Calculated properties

Within vdW-DF-cx, yttrium oxyiodide (P4/nmm) is found to have an energy of formation of -2.85 eV/atom.
Within r2SCAN+U, CrSb3O6 (C2) is found to have an energy of formation of -1.41 eV/atom.
Within r²SCAN, ZrPdCuIn (F-43m) is found to have an energy of formation of -0.53 eV/atom.
bismuth trioxide (C2/c) was studied in PBE, where its energy of formation equals -1.15 eV/atom. Experiment gives Bi2O3 (monoclinic, P21/c) a formation enthalpy of -574 kJ/mol (298 K).
Within PBE, cubic perovskite rubidium magnesium fluoride (Pm-3m) is found to have an energy of formation of -3.23 eV/atom.
Within r²SCAN, sodium orthotantalate (P2/c) is found to have an energy of formation of -2.52 eV/atom.
Hg4SeS3 (Pm) was studied in r2SCAN+rVV10, where its energy of formation equals -0.21 eV/atom.
Sc2NiSi (Amm2) was studied in PBE, where its energy of formation equals -0.68 eV/atom.